Calculated properties

normal O site near the interface of an amorphous HfO₂ film on amorphous InGaZn₄O₇, 6.6 Å into the amorphous InGaZn4O7 from interface 2, total charge +1, reaction: O-H → H on another O, sought towards the channel's middle; r2SCAN + harmonic transition-state theory (remark: one path at one site in one model; only H's modes are counted; no tunnelling; not checked against measurements); kinetic isotope effect on the reverse rate constant, k_H/k_D, at 125 °C 3.9; kinetic isotope effect on the reverse rate constant, k_H/k_D, at 400 °C 2.4
V_O defect in the interface region of HfSiO₄ on Si(001), 0.4 Å into the amorphous HfSiO4 from interface 1, the upper (001) face of Si against HfSiO4, total charge +1, reaction: H in the O vacancy → the vacancy + H on a nearby anion; r2SCAN + harmonic transition-state theory (remark: one path at one site in one model; the products have a lower arrangement; only H's modes are counted; no tunnelling; not checked against measurements); kinetic isotope effect on the reverse rate constant, k_H/k_D, at 125 °C 3.3; kinetic isotope effect on the reverse rate constant, k_H/k_D, at 400 °C 2.1
O-vacancy defect near the interface of an amorphous HfO₂ film on amorphous InGaZnO₄, 1.0 Å into the amorphous InGaZnO4 from interface 1, total charge +1, reaction: H in the O vacancy → the vacancy + H on a nearby anion; r2SCAN + harmonic transition-state theory (remark: one path at one site in one model; may include a change elsewhere in the stack; the products have a lower arrangement; only H's modes are counted; no tunnelling; not checked against measurements); kinetic isotope effect on the reverse rate constant, k_H/k_D, at 125 °C 5.2; kinetic isotope effect on the reverse rate constant, k_H/k_D, at 400 °C 2.6
normal O site near the interface of an amorphous Al₂O₃ film on amorphous InGaZnO₄, 2.0 Å into the amorphous Al2O3 from interface 1, total charge +1, reaction: O-H → H on another O, sought towards the channel's middle; r2SCAN + harmonic transition-state theory (remark: one path at one site in one model; only H's modes are counted; no tunnelling; not checked against measurements); kinetic isotope effect on the reverse rate constant, k_H/k_D, at 125 °C 3.7; kinetic isotope effect on the reverse rate constant, k_H/k_D, at 400 °C 2.3
O-vacancy defect near the interface of an amorphous HfO₂ film on amorphous In₃GaZn₂O₈, 2.0 Å into the amorphous HfO2 from interface 1, total charge +1, reaction: H in the O vacancy → the vacancy + H on a nearby anion; r2SCAN + harmonic transition-state theory (remark: one path at one site in one model; may include a change elsewhere in the stack; the products have a lower arrangement; only H's modes are counted; no tunnelling; not checked against measurements); kinetic isotope effect on the reverse rate constant, k_H/k_D, at 125 °C 4.6; kinetic isotope effect on the reverse rate constant, k_H/k_D, at 400 °C 2.6
O-vacancy defect near the interface of an amorphous Al₂O₃ film on amorphous InGa₃Zn₂O₈, 0.8 Å into the amorphous InGa3Zn2O8 from interface 2, total charge 0, reaction: the O vacancy + H2 → 2 H on its cations; r2SCAN + harmonic transition-state theory (remark: one path at one site in one model; only H's modes are counted; no tunnelling; not checked against measurements); kinetic isotope effect on the reverse rate constant, k_H/k_D, at 125 °C 1.4; kinetic isotope effect on the reverse rate constant, k_H/k_D, at 400 °C 1.3
dangling bond on a silicon atom with two nitrogen and one oxygen nearest neighbors, in the vicinity of the Si₂N₂O/Si(001) interface, 3.4 Å into the amorphous Si2N2O from interface 2, total charge 0, reaction: Si-F + H2O → Si-OH + HF; r2SCAN + harmonic transition-state theory (remark: one path at one site in one model; the end differs between HSE06 and r2SCAN; only H's modes are counted, with one too many at the saddle; no tunnelling; not checked against measurements); kinetic isotope effect on the reverse rate constant, k_H/k_D, at 125 °C 1.6; kinetic isotope effect on the reverse rate constant, k_H/k_D, at 400 °C 1.3
N dangling bond (backed by two Si) near the interface of Si₃N₄ on the polar faces of Al₀.₂₅Ga₀.₇₅N, 1.8 Å into the amorphous Si3N4 from interface 2, the N face, (000-1), of Al0.25Ga0.75N against Si3N4, total charge 0, reaction: among the atoms of N• + H2, a step that breaks N-H and N-H and forms N-Si, N-H and Si-H; r2SCAN + harmonic transition-state theory (remark: one path at one site in one model; a more direct path may be much lower; the products have a lower arrangement; only H's modes are counted; no tunnelling; not checked against measurements); kinetic isotope effect on the reverse rate constant, k_H/k_D, at 125 °C 1.6; kinetic isotope effect on the reverse rate constant, k_H/k_D, at 400 °C 1.5
C dangling bond (backed by three C) near the interface of SiO2 on diamond(111), 0.8 Å into the diamond from interface 2, total charge 0, reaction: C• + H2 → C-H + H; r2SCAN + harmonic transition-state theory (remark: one path at one site in one model; only H's modes are counted; no tunnelling; not checked against measurements); kinetic isotope effect on the reverse rate constant, k_H/k_D, at 125 °C 2.1; kinetic isotope effect on the reverse rate constant, k_H/k_D, at 400 °C 1.7
O-vacancy defect near the interface of an amorphous HfO₂ film on amorphous InGa₃Zn₂O₈, 2.6 Å into the amorphous InGa3Zn2O8 from interface 2, total charge +1, reaction: H in the O vacancy → the vacancy + H on a nearby anion; r2SCAN + harmonic transition-state theory (remark: one path at one site in one model; the products have a lower arrangement; only H's modes are counted; no tunnelling; not checked against measurements); kinetic isotope effect on the reverse rate constant, k_H/k_D, at 125 °C 4.7; kinetic isotope effect on the reverse rate constant, k_H/k_D, at 400 °C 2.5
a Si dangling bond (backed by two Si and one O) near the interface of SiO2 on Si(001), 1.2 Å into the Si from interface 1, total charge 0, reaction: Si-H + H2O → Si-OH + H2; r2SCAN + harmonic transition-state theory (remark: one path at one site in one model; the products have a lower arrangement; only H's modes are counted; no tunnelling; not checked against measurements); kinetic isotope effect on the reverse rate constant, k_H/k_D, at 125 °C 2.6; kinetic isotope effect on the reverse rate constant, k_H/k_D, at 400 °C 2.2
O vacancy in the near-interface region of crystalline monoclinic HfO₂(001) on amorphous SiO₂, 1.5 Å into the monoclinic HfO2 from interface 1, total charge 0, reaction: the O vacancy + H2 → 2 H on its cations; r2SCAN + harmonic transition-state theory (remark: one path at one site in one model; the H2 is bound to the site; a doubtful saddle; no saddle lies above both ends; only H's modes are counted; no tunnelling; not checked against measurements); kinetic isotope effect on the reverse rate constant, k_H/k_D, at 125 °C 0.5; kinetic isotope effect on the reverse rate constant, k_H/k_D, at 400 °C 0.7